First-principles data

1. Sn6Se5 (#12): r2SCAN+rVV10 magnetization M 0.00 μB/atom
2. AgIn3P2Te2 (#115): hybrid DFT (HSE06) magnetization M 0.00 μB/atom
3. Sr2AlO4 (#139): DFT (r2SCAN) magnetization M 0.14 μB/atom
4. Cu2TeSe2 (#12): r2SCAN+rVV10 magnetization M 0.00 μB/atom
5. Y3BC3 (#123): DFT (r2SCAN) magnetization M 0.00 μB/atom
6. Sn2O3 (#14): HSEsol magnetization M 0.00 μB/atom
7. HgMoO4 (P2/c): DFT (r2SCAN) magnetization M 0.00 μB/atom
8. K2NiF4-type Ca2SiO4 (#139): r2SCAN0 magnetization M 0.00 μB/atom